Simulation summary

1. Co on the Ni site at the Σ3 (112)[11̄0] symmetric tilt grain boundary of CsCl-type NiAl, 1.24 at/nm² of solute: r2SCAN (remark: the solute's site lies off the boundary plane) shortest Co-Al distance 2.44 Å, shortest Co-Ni distance 2.85 Å, expansion normal to the boundary, relative to the clean one 0.00 Å